According to r2SCAN+rVV10, NbO₂Cl in Pnma has a density of 4.19 g/cm³, an energy above competing phases of 11 meV/atom and a cohesive energy of 5.97 eV/atom.
According to HSE06, Na₄BaP₂ in R-3m has a computed band gap of 1.60 eV.
At the r2SCAN with independent particles and HSE06's gap level, Hg2Sb4O5Br4 in C2 shows an electronic permittivity by independent particles of 4.59, a Abbe number of 12.4, a spread of the onset of absorption between polarisations of 0.32 eV, a limiting solar efficiency of a film 500 nm thick of 2.9 % and an absorption coefficient at 589 nm of 0.00 per μm.
According to r2SCAN+D4, AgI in Pc has a density-of-states mass of the electrons of 0.25 mₑ, an electrons' least distance to the next band, among the states near their edge of 1.17 eV, an electron mass in the lightest direction of 0.22 mₑ, an electron mass in the heaviest direction of 0.29 mₑ, an electrons' distance to the next band at their edge of 1.31 eV and a density-of-states mass of the holes of 1.41 mₑ. As measured, AgI (phase not stated) has an electron mass of 0.53 m_e (weighted average over directions).
According to r2SCAN, BaCdTi₂O₆ in R-3 has a net magnetic moment of 0.00 μB/atom.
At the r2SCAN+rVV10 level, AgAuS in Pbcm shows a volume of 23.6 Å³/atom.
At the r2SCAN+rVV10, averaged at 300 K level, NaYSe2 in R-3m shows a mean hole mass of 0.82 mₑ.
At the PBEsol level, Ba₂Mg₁₇ in R-3m (compare: elements) shows a volume in PBEsol of 26.06 Å³ per atom and a formation energy in PBEsol of -0.068 eV per atom.
According to PBEsol, BiTh2N2 in I4/mmm has a formation energy of -1.56 eV/atom.
At the r2SCAN level, SrCaPd₂H₄ in P4/mmm shows a resistivity at 300 K of a square wire 8 nm wide in r2SCAN of 13.7 μΩ cm.
At the r2SCAN+rVV10 level, YNiSb₂ in P4/nmm shows a volume of 21.9 Å³/atom.
According to r2SCAN+rVV10, from the Fermi surface, Ni3GeTe2 in P63/mmc has a mean plasma frequency of 3.87 eV.
At the r2SCAN, fully quasi-harmonic level, TiVRe₂ in Fm-3m shows a mean linear thermal expansion at 300 K in the full quasi-harmonic approximation by r2SCAN of 5.5 10⁻⁶/K.
According to r2SCAN+rVV10, CsZnAs in Cmce has a computed Kane energy of the transition across the least direct gap of 0.00 eV.
At the r2SCAN level, MgHgIn in P4mm shows a net magnetic moment of 0.00 μB/atom.
According to r2SCAN+rVV10, NdPt2O4 in P42/mmc has a spin polarisation of the current, negative for the minority spin of 0.0 %, a root-mean-square Fermi velocity of 4.05 10⁵ m/s, a lowest plasma frequency of any direction of 0.89 eV, a resistivity times mean free path of 27.0 10⁻¹⁶ Ω m², a resistivity times mean free path, along the best axis of 20.0 10⁻¹⁶ Ω m² and a resistivity times mean free path, along the worst axis of 89.0 10⁻¹⁶ Ω m².